Simulation summary

| Crystal | Method | Barrier height from the adsorbed reactant to the transition state [eV] | Apparent activation energy relative to the gas-phase reactant [eV] |
|---|---|---|---|
| reaction Ru(C2H5)Cp(CO)2* → Ru(C2H5)Cp(CO)* + CO* on Ru(0001) | RPBE//rev-vdW-DF2 | 0.06 | -0.29 |